First-principles data

r2SCAN+U predicts that Mg30NbVO32 (P4/mmm) has a volume of 9.4 Å³/atom. HSE06 gives 2H delafossite silver aluminate a bulk modulus in HSE06 of 170.9 GPa, a shear modulus in HSE06 of 63 GPa and a Young's modulus in HSE06 of 167 GPa. r2SCAN predicts that ScRh3Al2 (P-3m1) has a density of 7.92 g/cm³, an energy above competing phases of 6 meV/atom, a cohesive energy of 5.75 eV/atom and a states at Fermi level of 0.17 per eV per atom. r2SCAN gives alpha-DyAl3 a volume of 19.1 Å³/atom.